Calculated properties

F6FeLiRb2 (Fm-3m) / derived from harmonic phonons (r2SCAN+U, with PBE+U's Born charges) / harmonic heat capacity per volume at 298 K by r2SCAN+U: 2.66 MJ/(m³·K)
F7Fe4HO (P1) / derived from harmonic phonons (r2SCAN+U, with PBEsol+U's Born charges) / harmonic heat capacity per volume at 298 K by r2SCAN+U: 3.16 MJ/(m³·K)
CrLi2O3 (C2/m) / derived from harmonic phonons (r2SCAN+U, with PBEsol+U's Born charges) / harmonic heat capacity per volume at 298 K by r2SCAN+U: 3.61 MJ/(m³·K)
F3Li7Mn2O6 (P-31m) / derived from harmonic phonons (r2SCAN+U, with PBEsol+U's Born charges) / harmonic heat capacity per volume at 298 K by r2SCAN+U: 3.78 MJ/(m³·K)
Li3O4U (I4/mmm) / derived from harmonic phonons (r2SCAN+U, with PBE+U's Born charges) / harmonic heat capacity per volume at 298 K by r2SCAN+U: 3.20 MJ/(m³·K)